Calculated properties

Ge6S2Te3Se (Cm) by r²SCAN (remark: doubtful: it relaxed to a cell whose proportions differ from the given one's by over 8%) -> static dielectric constant κ 51
Cu2ZnSiS4 (Pc), +2.4% biaxial strain parallel to (100), zero out-of-plane strain by r²SCAN -> static dielectric constant κ 9
sodium aluminum selenide (NaAlSe2) (C2), uniaxial strain ε = +2.4% along [010] by r²SCAN -> static dielectric constant κ 5
hexagonal GaP, at a pressure of 1.5 GPa by PBEsol+D4 -> static dielectric constant κ 12 [measured: GaP (zincblende, F-43m) at ambient pressure: static permittivity = 11.1 (300 K)]
MgSiF6 (R-3) by PBEsol -> static dielectric constant κ 5
LaAgMo2O8 (I-4) by PBEsol -> static dielectric constant κ 14
BN (F-43m) by r²SCAN -> static dielectric constant κ 7 [measured: static permittivity = 7.1 (zincblende)]
KRb2InCl6 (R-3) by PBEsol -> static dielectric constant κ 7
LiNbIrTl intermetallic (F-43m) by PBEsol (remark: doubtful) -> static dielectric constant κ 41
Sr2Ga2Al2TeS7 (Cm), +2.4% strain along the [100] axis, no transverse cell relaxation by PBEsol -> static dielectric constant κ 10
Cs2SbOF5 (I4mm) by r²SCAN -> static dielectric constant κ 5
Sr4AsBiO (I4mm), on the lattice of Sr4PBiO by PBEsol (remark: doubtful) -> static dielectric constant κ 21
YSF (Pnma), -2% biaxial strain parallel to (001) by r2SCAN+D3(BJ) -> static dielectric constant κ 11
Ra2LaSbO6 (R-3), uniaxial strain ε = -1.5% along [11-20] by r²SCAN (remark: doubtful) -> static dielectric constant κ 23
Rb4SSe (P4/mmm), -0.5% biaxial strain in the (001) plane by GAM -> static dielectric constant κ 6
ScSnIO6 (P312) by PBEsol (remark: doubtful: two programs disagree under PBEsol) -> static dielectric constant κ 33
Lu4N2TeSSe (Cm) by PBEsol (remark: doubtful) -> static dielectric constant κ 17
francium silver oxide (FrAgO2) (Cmcm) by PBEsol+U -> static dielectric constant κ 7
sodium gold telluride (Na3AuTe2) (R-3c) by r²SCAN -> static dielectric constant κ 9
potassium thallium lead chloride (KTlPb2Cl6) (R3), +1% biaxial strain parallel to (10-10) by PBEsol -> static dielectric constant κ 17
Fr2CuAgTiS4 (C222), uniaxial strain ε = -2% along [010] by PBEsol -> static dielectric constant κ 10
K3RbCdAs2 (R3m) by PBEsol (remark: doubtful) -> static dielectric constant κ 9
LaSeO3F (P-1), -3% uniaxial strain along [001] by r²SCAN -> static dielectric constant κ 9
calcium gallium oxide (Ca4Ga6O13) (I-43m) by PBEsol -> static dielectric constant κ 8